Simulation summary

compound & symmetry & method & refractive index at long wavelengths & electronic permittivity & refractive index at 589 nm & birefringence at long wavelengths & birefringence at 589 nm & onset of direct absorption at 1 per μm [eV] \\
\hline
CuHgSI & Pna21 & r2SCAN+rVV10 shifted to the HSE06 gap & 2.62 & 6.85 & 2.99 & 0.202 & 0.394 & 1.87 \\